{"compound": "monoclinic MgZrAu4", "space_group": "C2/m, #12", "method": "r2SCAN", "nearest neighbours (Au–Au) [Å]": 2.86, "nearest neighbours (Mg–Au) [Å]": 2.86, "nearest neighbours (Zr–Au) [Å]": 2.88}
{"compound": "monoclinic Ba3Rh2Bi4", "space_group": "C2/m, #12", "method": "r²SCAN+rVV10", "states at the Fermi level per eV per atom of its element (Ba 5d)": 0.31, "states at the Fermi level per eV per atom of its element (Rh 4d)": 0.73, "states at the Fermi level per eV per atom of its element (Bi 6s)": 0.022, "states at the Fermi level per eV per atom of its element (Bi 6p)": 0.34}